Calculated properties

With HSE, we obtain for BaLu2O4 (space group Fd-3m) a lowest optical phonon at the zone centre (negative if imaginary) of 86.57 cm⁻¹.
With HSE, we obtain for RbZnP (space group P4/nmm) a computed band gap of 0.83 eV.
Calculations on SrLaNi4 (space group F-43m) with r²SCAN yield an electron-phonon coupling constant λ of 0.625 and an electrons' mean free path at 300 K of 3.033 nm.
Calculations on La2Ag4ZnIn3 (space group Amm2) with LDA (remark: doubtful) yield a density of states within about 0.2 eV of the Fermi level of 0.682 states/eV per atom.
Calculations on Mg2La2Ag3AuGa2 (space group C2) with r²SCAN yield an energy of formation of -0.41 eV per atom.
With HSE, we obtain for Pb4SSe2Te (space group P4/mmm) a computed smallest direct gap of 0.560 eV.
With r²SCAN, we obtain for ZrPd2Zn3 (space group P4mm) (cell parameters taken from TiPd2Zn3) (remark: without LO-TO splitting) a top optical phonon of 231 cm⁻¹.
Calculations on ScAgCuZn (space group F-43m) with LDA yield a lowest optical phonon at the zone centre (negative if imaginary) of 105.0 cm⁻¹.